Simulation summary

With r2SCAN+rVV10, we obtain for a slab model of the monoclinic HfO2 (001) surface (P21/c, free-standing, 6 cation layers) (2×1 cell, bare, doped with 2 N for O and 1 O vacancy per 53 Å² cell, dopants in the outermost cation layer) (remark: not checked against measurements; the k-mesh can miss a band edge) an ionization potential (IP) at the face nearest the dopants of 6.98 eV, an ionization potential on the side away from the dopants of 7.06 eV, a dopant-side electron affinity of 3.13 eV, a depth of the conduction band minimum below the vacuum level of the far face of 3.21 eV and a calculated VBM–CBM gap (counting any surface states) of 3.9 eV.

With one-shot HSE06 on r2SCAN+rVV10 orbitals and geometries, we obtain for a free-standing (211) film of 3 cation layers cut from antipolar orthorhombic (Pbca) ZrO2 (indexed on a 10.1 × 5.3 × 5.1 Å cell, bare) (remark: this method missed its lab check; the k-mesh can miss a band edge) an ionisation energy from the bulk band edge (mean of both faces) of 8.16 eV.

With one-shot HSE06 on r2SCAN+rVV10 orbitals and geometries, we obtain for a free-standing Hf0.5Zr0.5O2 slab (parent phase: polar orthorhombic Pca21, orientation: (111), cation layers: 3) (polar axis c, Hf and Zr in alternate planes, with 4 H2O taken up on each face per 45 Å² cell) (remark: this method missed its lab check; some molecules are loosely bound and turn easily; sensitive to the arrangement of H; the k-mesh can miss a band edge) a depth of the bulk valence band maximum below the vacuum level of the positive polar face of 6.27 eV and an E_vac − E_VBM(bulk) at the negative polar surface of 8.65 eV.